Crystal & Symmetry & Case & Functional & Remark & Result \\
\hline
half-Heusler IrTiAs & F-43m, cubic & - & PET-OMAD-S+D3(BJ) (machine-learned potential) & - & G_VRH 50.05 GPa; modulus of elasticity (Hill average) 139.4 GPa; elastic constant C11 257.2 GPa; elastic constant C12 195.3 GPa; elastic constant C44 69.09 GPa; Voigt-Reuss-Hill Poisson ratio ν_VRH 0.392 \\
Ga2AlAs3 & P3m1 & - & DFT-r2SCAN & - & lattice parameter a 4.010 angstrom; c-axis length 9.819 angstrom; theoretical density 4.750 g/cm³; mean nearest-neighbor separation 2.453 angstrom; minimum first-shell coordination distance d_min of As 2.451 angstrom; first-shell As bond distance (max.) 2.460 angstrom \\
monoclinic AgSeO3 & P2_1/m, monoclinic & on the lattice of AgTeO3 & DFT-r2SCAN & - & mean nearest-neighbor separation 1.882 angstrom; average first-shell bond length around the Se site 1.841 angstrom \\
Ba3Sc4O9 & R-3 & - & DFT-PBEsol & doubtful: the cell's symmetry or starting geometry may have kept it from a lower structure & static dielectric constant 30.5 \\
monoclinic ZnCd2SeTe2 & Cm, monoclinic & - & rev-vdW-DF2 & doubtful: it includes the strain energy of another functional's geometry & E_f -0.54 eV/atom \\
monoclinic SnHgLi2TeSe3 & Cm, monoclinic & - & DFT-PBEsol & - & computed band gap E_g 0.57 eV \\
tetragonal CuZnCa & P4/nmm, tetragonal & - & DFT-r2SCAN & - & bulk resistivity × MFP, c direction 24.98 10⁻¹⁶ Ω m² \\
orthorhombic Al2Na2PoTe3 & Fmm2, orthorhombic & - & DFT-r2SCAN & - & static dielectric constant 17.8 \\
orthorhombic Ba6SiGeO2 & Imm2, orthorhombic & at 2 GPa & DFT-HSE06 & without LO-TO splitting & ω_max(Γ) 327 1/cm \\
cubic Cu2Na & Fd-3m, cubic & - & HISS & - & computed band gap E_g 0.00 eV \\
hexagonal NaBC & P-6m2, hexagonal & - & RPA@r2SCAN & doubtful: it includes the strain energy of another functional's geometry & E_f -0.14 eV/atom \\
tetragonal AlB4N5 & I-4m2, tetragonal & - & PET-OMAD-S (machine-learned potential) & without LO-TO splitting & ω_max(Γ) 1192 1/cm \\
cubic SnCo2Mn & Fm-3m, cubic & -1.5% uniaxial strain along [110] & PBEsol+DMFT & - & largest long-lived d-shell local moment in the paramagnetic state 3.540 μ_B; instantaneous d-shell moment (maximum over sites) 3.693 μ_B \\
monoclinic Sn2Pb3CdTe6 & Pm, monoclinic & at 3 GPa & DFT-HSE06 & - & computed band gap E_g 0.00 eV \\
triclinic In2CuAgSe2S2 & P1, triclinic & - & DFT-PBEsol & - & E_f -0.43 eV/atom \\
orthorhombic ordered AlP0.5Sb0.5 & Pmc2_1, orthorhombic & +0.5% biaxial strain in the (001) plane & DFT-PBEsol & - & volume 24.7 Å³ per atom \\
orthorhombic strontium zirconium trioxide & Pnma, orthorhombic & +1% biaxial strain in the (001) plane & evGW0@r2SCAN & - & computed band gap E_g 5.59 eV \\
In5As2Sb3 & R-3m & - & DFT-HSE06 & - & volume 25.9 Å³ per atom \\
orthorhombic InAgLiCl3 & Imm2, orthorhombic & - & WC & - & computed band gap E_g 2.27 eV \\
ZrZnCu4 & F-43m & - & DFT-PBEsol & - & lowest ω_opt(Γ) (< 0 if imaginary) 99.40 1/cm \\
Hf2CuPdAl2 & C2/m & - & DFT-HSE06 & - & volume 16.4 Å³ per atom \\
orthorhombic GaRuZn & Pmmm, orthorhombic & - & LAK & - & volume 17.6 Å³ per atom \\
orthorhombic TiZrMgO5 & Cmc2_1, orthorhombic & - & PBEsol+DMFT & - & largest long-lived d-shell local moment in the paramagnetic state 0.000 μ_B; instantaneous d-shell moment (maximum over sites) 1.165 μ_B \\
orthorhombic PbAu3Ba2 & Pmm2, orthorhombic & - & PBEsol+D3(BJ) & - & E_f -0.59 eV/atom \\